Simulation summary

| compound | system | theory | remark | Ga 2p3/2 BE (vs. E_vac of the adsorbate-free surface, one-point calibration to experiment) [eV] |
|---|---|---|---|---|
| bare GaN (10-10) substrate | surface Ga atom (bonded to 3 N, and to N of the adsorbate; level with the adsorbate-free surface's top heavy atom; one of 2 alike) beside the adsorbed product of the step N2H4 → NHNH2* + H* (N2H4 dissociates at a bond to H), coverage = 1.01/nm2 | HSE06 ΔSCF on r2SCAN+rVV10 geometries | its lab check passed, but had no case like this; its calibration, in a metal, may not carry over; the product may have lower forms | 1121.78 |
| bare β-Ga2O3(010) | surface Ga atom (bonded to 5 O; 1.8 Å below the adsorbate-free surface's top heavy atom) beside reacted SiH2I2 (split into SiH2 (on O) and 2 × I (on Ga)), coverage 0.73 per nm² | r2SCAN ΔSCF on r2SCAN+rVV10 geometries | its lab check passed, but had no case like this; the surface is metastable, as it has a lower form; its calibration, in a metal, may not carry over; other products may be lower | 1123.83 |
| bare GaAs (110) substrate | surface Ga atom (bonded to 3 As, and to N of the adsorbate; 0.4 Å below the adsorbate-free surface's top heavy atom) beside the adsorbed product of the step N2H4 → NHNH2* + H* (N2H4 dissociates at a bond to H), coverage = 0.74/nm2 | PBEsol ΔSCF on r2SCAN+rVV10 geometries | its lab check passed, but had no case like this; its calibration, in a metal, may not carry over; the product may have lower forms | 1121.96 |
| OH-terminated amorphous InGaZnO4 (6.9 OH nm⁻²) | Ga atom (in C2H6GaO; bonded to O and C, and to 2 O of the surface) of the adsorbed product of the step O-GaEt2* + H2O → O-GaEt(OH)* + C2H6 (earlier: GaEt3 binds at O-H and loses Et as C2H6), coverage = 0.86/nm2 | PBEsol ΔSCF on r2SCAN+rVV10 geometries | its lab check passed, but had no case like this; one small patch, and a learned potential made the glass; the surface is metastable, as it has a lower form; its calibration, in a metal, may not carry over; the product may have lower forms | 1121.86 |